gaseous B(PH3), name: (phosphine)boron
functional: binary-encounter-Bethe (BEB) theory on Hartree-Fock orbitals with an ωB97M-V threshold
remark: not checked against measurements; a ground state's spin is unsure
peak total electron-impact ionization cross section: 7.56 Å²
electron energy at the peak of the ionization cross section: 56 eV